DFT results

Ni2AsI (P-6m2, #187) by PET-OMat-S (machine-learned potential) => shear modulus (Hill average) 17.14 GPa, Young's modulus (Hill average) 47.96 GPa, elastic constant C11 126.4 GPa, elastic constant C12 68.92 GPa, elastic constant C13 58.64 GPa, elastic constant C33 95.46 GPa
ordered Ga0.5Al0.5Te (P3m1, #156) by PET-MAD-S 1.6+D3(BJ) (machine-learned potential) => shear modulus (Hill average) 16.49 GPa, Young's modulus (Hill average) 40.47 GPa, elastic constant C11 75.38 GPa, elastic constant C12 19.85 GPa, elastic constant C13 8.15 GPa, elastic constant C33 28.36 GPa
ordered Al0.75Ga0.25P0.5As0.5 (Pm, #6) by GFN1-xTB (tight binding) => shear modulus (Hill average) 33.88 GPa, Young's modulus (Hill average) 86.91 GPa, energy of mixing from Al2PAs and Ga2PAs in the Pmn21 structure -25.84 meV/atom, Poisson's ratio (Hill average) 0.283, Vickers hardness (empirical estimate) 5.115 GPa, longitudinal speed of sound in a polycrystal 5.699 km/s
VZrSe4 (Pc, #7) by MACE-MPA-0 (machine-learned potential) => shear modulus (Hill average) 19.06 GPa, Young's modulus (Hill average) 49.20 GPa